Calculated properties

r²SCAN on HSE06 geometries gives F on C's site in 3C-SiC (space group F-43m) (3C polytype, charge +2, spin 1/2, about C3v symmetry, nucleus: C with 4 Si at 1.88 to 1.89 Å, 3.57 Å from the atom with the most spin, mean of 3 alike) (remark: probably depends on the cell's size; in a test radical the isotropic part was over 25% off the all-electron value) an isotropic ¹³C hyperfine coupling a of 9.82 MHz and an axial ¹³C hyperfine coupling b (A∥ = a + 2b) of 0.06 MHz.